Calculated properties

r2SCAN predicts that PtVNb6 (Pm-3, No. 200) has a 4d-projected electron count per Nb site in the occupied bands of 4.3, an occupied Nb 4d band centre relative to EF of -1.98 eV, a 3d-projected electron count per V site in the occupied bands of 3.7, an occupied V 3d band centre relative to EF of -1.34 eV, a 5d-projected electron count per Pt site in the occupied bands of 8.7 and an occupied Pt 5d band centre relative to EF of -4.34 eV.
r2SCAN gives RbEuS2O8 (C2/c, No. 15) a 4p-projected electron count per Rb site in the occupied bands of 6.0, a DOS-weighted average of E − E_VBM over occupied Rb 4p states of -7.74 eV, a 5d-projected electron count per Eu site in the occupied bands of 1.1, a DOS-weighted average of E − E_VBM over occupied Eu 5d states of -3.91 eV, a 4f-projected electron count per Eu site in the occupied bands of 6.2 and a DOS-weighted average of E − E_VBM over occupied Eu 4f states of -0.89 eV.
r2SCAN predicts that K2PdC2O6 (C2/m, No. 12) has a 3p-projected electron count per K site in the occupied bands of 6.0, a DOS-weighted average of E − E_VBM over occupied K 3p states of -12.12 eV, a 4d-projected electron count per Pd site in the occupied bands of 8.6, a DOS-weighted average of E − E_VBM over occupied Pd 4d states of -1.75 eV, a 2p-projected electron count per C site in the occupied bands of 1.4 and a DOS-weighted average of E − E_VBM over occupied C 2p states of -6.80 eV.
r2SCAN+rVV10 predicts that In2(BF4)F (Cm) has a 5s-projected electron count per In site in the occupied bands of 1.1, a DOS-weighted average of E − E_VBM over occupied In 5s states of -4.40 eV, a 5p-projected electron count per In site in the occupied bands of 1.1, a DOS-weighted average of E − E_VBM over occupied In 5p states of -3.18 eV, a 2p-projected electron count per B site in the occupied bands of 0.8 and a DOS-weighted average of E − E_VBM over occupied B 2p states of -8.84 eV.
r2SCAN gives Cr4FeCuSe4S4 (F-43m, No. 216) a 3d-projected electron count per Cu site in the occupied bands of 9.7, a DOS-weighted average of E − E_VBM over occupied Cu 3d states of -1.73 eV, a 3d-projected electron count per Fe site in the occupied bands of 6.2, a DOS-weighted average of E − E_VBM over occupied Fe 3d states of -4.19 eV, a 3d-projected electron count per Cr site in the occupied bands of 4.7 and a DOS-weighted average of E − E_VBM over occupied Cr 3d states of -2.46 eV.
r2SCAN predicts that InRuNi2C (P4/mmm, No. 123) has a 3d-projected electron count per Ni site in the occupied bands of 8.8, an occupied Ni 3d band centre relative to EF of -2.19 eV, a 4d-projected electron count per Ru site in the occupied bands of 7.2, an occupied Ru 4d band centre relative to EF of -3.07 eV, a 5s-projected electron count per In site in the occupied bands of 1.1 and an occupied In 5s band centre relative to EF of -7.23 eV.
r2SCAN+U gives FeGeF6 (P-1, No. 2) a 3d-projected electron count per Fe site in the occupied bands of 6.1, a DOS-weighted average of E − E_VBM over occupied Fe 3d states of -3.28 eV, a 4s-projected electron count per Ge site in the occupied bands of 0.5, a DOS-weighted average of E − E_VBM over occupied Ge 4s states of -10.37 eV, a 4p-projected electron count per Ge site in the occupied bands of 0.7 and a DOS-weighted average of E − E_VBM over occupied Ge 4p states of -7.51 eV.
r2SCAN gives SnNi5La (P63/mmc, No. 194) a 5s-projected electron count per Sn site in the occupied bands of 1.4, an occupied Sn 5s band centre relative to EF of -8.15 eV, a 5p-projected electron count per Sn site in the occupied bands of 2.9 and an occupied Sn 5p band centre relative to EF of -3.66 eV.
r2SCAN+U predicts that UCu2NaBr8 (P-1, No. 2) has a 3d-projected electron count per Cu site in the occupied bands of 9.6, a DOS-weighted average of E − E_VBM over occupied Cu 3d states of -1.57 eV, a 6d-projected electron count per U site in the occupied bands of 2.2, a 5f-projected electron count per U site in the occupied bands of 2.8, a DOS-weighted average of E − E_VBM over occupied U 5f states of -0.90 eV and a 4p-projected electron count per Br site in the occupied bands of 5.4.
r2SCAN gives Ga3InPd4Sr2 (P-4m2, No. 115) a 4s-projected electron count per Ga site in the occupied bands of 1.3, an occupied Ga 4s band centre relative to EF of -6.42 eV, a 4p-projected electron count per Ga site in the occupied bands of 2.3 and an occupied Ga 4p band centre relative to EF of -2.63 eV.
r2SCAN gives LaCaSr2 (P4mm, No. 99) a 5d-projected electron count per La site in the occupied bands of 2.5, an occupied La 5d band centre relative to EF of -0.73 eV, a 4f-projected electron count per La site in the occupied bands of 0.1 and an occupied La 4f band centre relative to EF of -0.43 eV.
r2SCAN gives Pd3Sn2Se2 (R-3m) a 4d-projected electron count per Pd site in the occupied bands of 9.2, an occupied Pd 4d band centre relative to EF of -3.18 eV, a 5s-projected electron count per Sn site in the occupied bands of 1.7, an occupied Sn 5s band centre relative to EF of -6.73 eV, a 5p-projected electron count per Sn site in the occupied bands of 2.1 and an occupied Sn 5p band centre relative to EF of -3.55 eV.